Task: estimate the MACE-MPA-0 (machine-learned potential) result for trigonal Al3Cu4Ru [P3m1, #156].
Answer: min. optical phonon freq. at Γ (imag. as negative) 44.78 cm-1

Q: What does MACE-MPA-0 (machine-learned potential) give for alpha-O5V2 [Pmmn, #59] (+4.5% uniaxial strain along [010]) (remark: doubtful: it relaxed to a cell whose proportions differ from the given one's by over 8%)?
A: The min. optical phonon freq. at Γ (imag. as negative) is 64.68 cm-1.

Q: What does HSE06+D3(BJ) give for Ge2SSe3 [Cm]?
A: The min. optical phonon freq. at Γ (imag. as negative) is 66.03 cm-1.

Task: estimate the DFT (PBEsol) result for cubic AgCd2Sc [Fm-3m, #225].
Answer: min. optical phonon freq. at Γ (imag. as negative) 113.5 cm-1

Task: estimate the AM05 result for KLiTlSb [R3m].
Answer: min. optical phonon freq. at Γ (imag. as negative) 73.66 cm-1

Task: estimate the PET-OMat-S (machine-learned potential) result for trigonal ordered Hf1.5Ti0.5CSi [P3m1, #156].
Answer: min. optical phonon freq. at Γ (imag. as negative) 66.55 cm-1

Task: estimate the HSE06+D3(BJ) result for monoclinic ordered Al2Se1.5S1.5 [Cm, #8].
Answer: min. optical phonon freq. at Γ (imag. as negative) 55.29 cm-1

Q: What does r2SCAN meta-GGA give for SnSe2 [I4/mcm]?
A: The min. optical phonon freq. at Γ (imag. as negative) is -52.52 cm-1.